Computed values

* orthorhombic tridymite (silica) (C2221, #20): PBEsol theoretical bandgap 5.5 eV [measured: SiO2 (amorphous, fused silica): band gap 9.0 eV (298 K)]
* monoclinic SnMg2GeN4 (Pc, #7), -1% biaxial strain in the (001) plane: HSE06@PBE theoretical bandgap 3.0 eV
* cubic tin disulfide (SnS2) (Fd-3m, #227): optB88-vdW theoretical bandgap 1.0 eV [measured: SnS2 (berndtite, P-3m1): band gap 2.1 eV]
* InVTe4 (P-6m2): WC theoretical bandgap 0.0 eV